{"compound": "outward diffusion of N at the Mo(110) surface", "system": "the most weakly bound atom of an adsorbed layer of 5.3 N atoms/nm² (3 per cell), with the others left on the surface, from its most stable site up to 2.15 Å deep to that on the surface", "method": "BEEF-vdW on rescaled rev-vdW-DF2 geometries", "remark": "not checked against measurements", "E_a (overall, without ZPE) [eV]": 0.78}
{"compound": "hydroxylated m-HfO₂(1̄11) (2.3 terminal OH nm⁻², 2.3 bridging OH nm⁻²)", "system": "reaction O-H* + Hf(OtBu)4 → O-Hf(OtBu)3* + tBuOH (first ligand exchange), 1.31 nm² cell", "method": "HSE06-D3(BJ)//r2SCAN+rVV10", "remark": "r2SCAN+rVV10 missed its lab check on barriers; a higher saddle may lie on the way", "energetic span of the reaction path, desorption included (largest rise from any state to a later one) [eV]": 1.33}